* In(101)–ZrO2(210) (polar orthorhombic hafnia type) interface: r²SCAN+rVV10 with HSE06 band edges n-SBH 1.49 eV
* Nb/3C-SiC(001) Schottky contact: r²SCAN with HSE06 band edges (remark: this method failed its lab check) n-SBH 0.35 eV, p-SBH 1.87 eV
* ZrGa2/AlGaN2(000-1) Schottky contact: r²SCAN with HSE06 band edges (remark: this method failed its lab check) n-SBH 1.69 eV, p-SBH 2.50 eV
* NbGa3/GaN(0001) Schottky contact: r²SCAN with HSE06 band edges (remark: this method failed its lab check) n-SBH 1.44 eV, p-SBH 1.71 eV
* fcc Pt(111) on a monoclinic Y2SiO5(11-1) substrate: r²SCAN+rVV10 with HSE06 band edges (remark: this method failed a lab check: a barrier's change between two metals on one substrate) n-SBH 3.73 eV, p-SBH 2.83 eV
* R-3m Bi3Se4(0001) on I4/mmm XeF2(110): r²SCAN+rVV10 with HSE06 band edges (remark: this method failed a lab check: a barrier's change between two metals on one substrate) n-SBH 0.64 eV, p-SBH 3.24 eV
* bcc V(110) on a tetragonal HfO2(100) substrate: r²SCAN+rVV10 with HSE06 band edges (remark: this method failed a lab check: a barrier's change between two metals on one substrate) n-SBH 1.18 eV, p-SBH 5.13 eV
* I4/mmm ZrH2(101) on P-3m1 CaMg2As2(0001): r²SCAN+rVV10 with HSE06 band edges (remark: this method failed a lab check: a barrier's change between two metals on one substrate) n-SBH 0.65 eV, p-SBH 1.19 eV